Simulation summary

lithium barium iron arsenide (Li2Ba3Fe4As6) (C2/m) | r2SCAN+DMFT at 600 K with no U on the anions and a fixed double counting (remark: as a metal, which may be false) | DMFT luminous transmittance of a 10 nm thick metallic film 46 % | E_g from paramagnetic DMFT optics 0.0 eV | conductivity spectral weight from 0 to 0.5 eV in DMFT, normalised to its band-theory value 121 % | α(5000 nm) from DMFT 13.4 per μm | 5000 nm optical reflectivity within DMFT 69 % | solar absorptance α_s of a planar surface (DMFT) 59 %